Computed values

trigonal SnSb4Te7 (P-3m1, trigonal), at 300 kelvin
functional: r2SCAN+rVV10
frequency ω at which the normalized cumulative κ_L of 100 nm grains reaches 50%: 41 cm-1
frequency ω at which the normalized cumulative κ_L of 100 nm grains reaches 90%: 114 cm-1

orthorhombic Ag2BaGeSe4 (I222, orthorhombic), n-type carriers
functional: r2SCAN + spin-orbit coupling
remark: The undoped crystal's own electrons and holes change the coefficient by 10 μV/K or more up to 10¹⁸ per cm³ at 600 K and up to 10¹⁹ at 900 K, and the second set's often at heavier doping and lower temperature too. Those values hang on the gap, and on giving electrons and holes the same relaxation time. r2SCAN usually makes a gap too narrow. HSE06 gives these bands a gap of 0.93 eV
peak τ-scaled power factor σS²/τ at 300 K under the constraint abs(S) ≥ 100 μV K⁻¹: 3.8 ×10¹⁰ W/(m K² s)
peak τ-scaled power factor σS²/τ at 600 K under the constraint abs(S) ≥ 100 μV K⁻¹: 12 ×10¹⁰ W/(m K² s)